{"formula": "CuAl2", "sg": "I4/mcm", "case": "Ta on Al's site", "xc": "DFT (r2SCAN)", "remark": "not checked against measurements", "solution energy of Ta relative to bulk Ta and bulk Al [eV]": 0.38}
{"formula": "TiN", "sg": "Fm-3m", "case": "Cu on Ti's site", "xc": "PBEsol on r2SCAN geometries", "remark": "not checked against measurements", "solution energy of Cu relative to bulk Cu and bulk Ti [eV]": 4.89}
{"formula": "Ti2N", "sg": "P42/mnm", "case": "Mo on Ti's site, rich limits set by the pure elements or spontaneous vacancies, ignoring other compounds", "xc": "optB86b-vdW on r2SCAN geometries", "remark": "not checked against measurements", "defect formation energy of dissolved Mo, Ti-rich chemical potentials, bulk Mo reference [eV]": 1.26, "defect formation energy of dissolved Mo, N-rich chemical potentials, bulk Mo reference [eV]": -0.92}
{"formula": "a-TiO₂", "case": "one He atom, at one cell's lowest site, centred 2.58 Å from the nearest atom of the undisturbed glass, closest contact He to O 2.62 Å", "xc": "r2SCAN+rVV10", "remark": "not checked against measurements; a learned potential made the glass", "insertion energy (from the gas phase, negative when bound) [eV]": 0.02, "ZPE term in the dissolution energy [eV]": 0.03}
{"formula": "vanadium aluminium carbide (V₂AlC)", "sg": "P6₃/mmc, hexagonal", "case": "Cu atom occupying an Al lattice site (Cu_Al)", "xc": "DFT (r2SCAN)", "remark": "not checked against measurements", "solution energy of Cu relative to bulk Cu and bulk Al [eV]": 0.99}
{"formula": "phosphosilicate glass with one P to eight Si (modelled as Si32P4O74)", "case": "one Ne atom, at one cell's lowest site, centred 2.95 Å from the nearest atom of the undisturbed glass, closest contact Ne to O 2.96 Å", "xc": "PBE0-D3(BJ) on r2SCAN+rVV10 geometries", "remark": "not checked against measurements; the glass is a bond-switching model", "insertion energy (from the gas phase, negative when bound) [eV]": -0.07}
{"formula": "amorphous Si₄₆N₃₂C₂₆H₂₈ (SiCN:H, [H] = 21 at.%)", "case": "one N2 molecule, at one cell's lowest site, centred 2.14 Å from the nearest atom of the undisturbed glass, closest contact N to H 2.34 Å", "xc": "rev-vdW-DF2 on r2SCAN+rVV10 geometries", "remark": "not checked against measurements; the glass is a bond-switching model; bonds of the glass change; for the intact gas, which may also react with the glass", "insertion energy (from the gas phase, negative when bound) [eV]": -0.38}
{"formula": "metallic silver (Ag)", "sg": "Fm3̄m, cubic", "case": "F interstitial (Fᵢ), most stable site, F next to 6 Ag, F taken from HF with release of H2", "xc": "r2SCAN+rVV10 on rescaled r2SCAN geometries", "remark": "not checked against measurements", "heat of solution without zero-point correction [eV]": 1.56, "dissolution energy with r2SCAN zero-point correction [eV]": 1.49}
{"formula": "Ta2N", "sg": "P-31m", "case": "Al on N's site, the lowest of the inequivalent sites, rich limits set by the pure elements or spontaneous vacancies, ignoring other compounds", "xc": "RPBE on r2SCAN geometries", "remark": "not checked against measurements", "defect formation energy of dissolved Al, Ta-rich chemical potentials, bulk Al reference [eV]": 4.12, "defect formation energy of dissolved Al, N-rich chemical potentials, bulk Al reference [eV]": 6.47}
{"formula": "extra Mo atom in porous organosilicate glass (SiCOH) with two methyl groups to three Si", "case": "charge +2, Fermi level at mid-gap, mean over cells' lowest sites", "xc": "PBEsol on r2SCAN geometries", "remark": "not checked against measurements; the glass is a bond-switching model", "formation energy with μ_Mo = E(bulk Mo) [eV]": 6.84, "E_sol vs. isolated Mo atom [eV]": -0.27}
{"formula": "interstitial Ca in amorphous Si₄O₅N₂", "case": "charge 0, mean over cells' lowest sites", "xc": "r2SCAN+rVV10 on r2SCAN geometries", "remark": "not checked against measurements; a learned potential made the glass", "formation energy with μ_Ca = E(bulk Ca) [eV]": -2.42, "E_sol vs. isolated Ca atom [eV]": -4.65}
{"formula": "interstitial Ir in amorphous Si₃N₄", "case": "charge +1, Fermi level at mid-gap, mean over cells' lowest sites", "xc": "r2SCAN+rVV10 on r2SCAN geometries", "remark": "not checked against measurements; a learned potential made the glass; the guest binds to a flaw of the glass in some cells", "formation energy with μ_Ir = E(bulk Ir) [eV]": 2.79, "E_sol vs. isolated Ir atom [eV]": -4.79}
{"formula": "extra Cu atom in OSG (SiCOH) with a CH3:Si ratio of 1:3", "case": "charge +1, Fermi level at mid-gap, mean over cells' lowest sites", "xc": "r2SCAN+rVV10 on r2SCAN geometries", "remark": "not checked against measurements; the glass is a bond-switching model", "formation energy with μ_Cu = E(bulk Cu) [eV]": 2.18, "E_sol vs. isolated Cu atom [eV]": -1.96}
{"formula": "TiSi2", "sg": "Fddd", "case": "La on Si's site", "xc": "RPBE on r2SCAN geometries", "remark": "not checked against measurements; may not be converged with the cell's size", "solution energy of La relative to bulk La and bulk Si [eV]": 3.16}
{"formula": "vanadium(IV) carbide (VC)", "sg": "Fm3̄m, cubic", "case": "H interstitial (Hᵢ), most stable site, H next to 1 C, H taken from H2 gas", "xc": "DFT (r2SCAN)", "remark": "not checked against measurements; run without spin, though r2SCAN would give the crystal moments", "heat of solution without zero-point correction [eV]": 1.67, "E_sol (with ZPE) [eV]": 1.82}
{"formula": "nickel (Ni)", "sg": "Fm3̄m, cubic", "case": "Cl interstitial (Clᵢ), ferromagnetic, most stable site, Cl next to 6 Ni, Cl taken from HCl with release of H2", "xc": "r2SCAN on rescaled RPBE geometries", "remark": "not checked against measurements; this functional tends to overestimate metals' moments", "heat of solution without zero-point correction [eV]": 6.03, "ZPE-corrected solution energy (ZPE from RPBE) [eV]": 6.05}
{"formula": "low-k organosilicate glass (SiCOH) with a 2:3 CH3:Si ratio (Si₂₇C₁₈O₄₅H₅₄ supercell)", "case": "one Xe atom, at one cell's lowest site, centred 2.93 Å from the nearest atom of the undisturbed glass, closest contact Xe to H 3.29 Å", "xc": "rev-vdW-DF2 on r2SCAN+rVV10 geometries", "remark": "not checked against measurements; the glass is a bond-switching model", "insertion energy (from the gas phase, negative when bound) [eV]": -0.18}
{"formula": "K interstitial in hydrogenated amorphous silicon carbonitride (a-SiCN:H, 39 at.% H)", "case": "charge +1, Fermi level at mid-gap, mean over cells' lowest sites", "xc": "DD-PBE0 on r2SCAN geometries", "remark": "not checked against measurements; the glass is a bond-switching model; the glass settled further in some cells", "E_sol vs. isolated K atom [eV]": -1.61}
{"formula": "an extra Mo atom in amorphous La2O3", "case": "charge +4, Fermi level at mid-gap, mean over cells' lowest sites", "xc": "HSE06 on r2SCAN geometries", "remark": "not checked against measurements; a learned potential made the glass; the glass settled further in some cells; this method may prefer other sites", "E_sol vs. isolated Mo atom [eV]": -5.92}
{"formula": "RuAl", "sg": "Pm-3m", "case": "Mo on Al's site, rich limits set by the pure elements or spontaneous vacancies, ignoring other compounds", "xc": "RPBE on r2SCAN geometries", "remark": "not checked against measurements", "defect formation energy of dissolved Mo, Ru-rich chemical potentials, bulk Mo reference [eV]": -0.65, "defect formation energy of dissolved Mo, Al-rich chemical potentials, bulk Mo reference [eV]": 0.62}
{"formula": "an extra Mo atom in amorphous Si4O5N2", "case": "charge +1, Fermi level at mid-gap, mean over cells' lowest sites", "xc": "PBEsol on r2SCAN geometries", "remark": "not checked against measurements; a learned potential made the glass", "formation energy with μ_Mo = E(bulk Mo) [eV]": 4.20, "E_sol vs. isolated Mo atom [eV]": -2.92}
{"formula": "OSG (SiCOH) with a Si-CH₂-Si to Si-O-Si ratio of 1:3 (Si₃₂C₁₆O₄₈H₃₂ cell)", "case": "one Ne atom, at one cell's lowest site, centred 2.56 Å from the nearest atom of the undisturbed glass, closest contact Ne to H 2.60 Å", "xc": "PBE0-D3(BJ) on r2SCAN+rVV10 geometries", "remark": "not checked against measurements; the glass is a bond-switching model", "insertion energy (from the gas phase, negative when bound) [eV]": -0.07}
{"formula": "interstitial Ag in amorphous SiO₂", "case": "charge +1, Fermi level at mid-gap, mean over cells' lowest sites", "xc": "PBEsol on r2SCAN geometries", "remark": "not checked against measurements; a learned potential made the glass", "formation energy with μ_Ag = E(bulk Ag) [eV]": 2.02, "E_sol vs. isolated Ag atom [eV]": -1.07}
{"formula": "ScAl", "sg": "Pm3̄m, cubic", "case": "F at a vacancy trap on the Al sublattice, F next to 1 Al and 4 Sc, including the vacancy's formation, F taken from HF with release of H2, removed Al referred to the pure element", "xc": "DFT (r2SCAN)", "remark": "not checked against measurements", "heat of solution without zero-point correction [eV]": -0.23, "E_sol (with ZPE) [eV]": -0.30}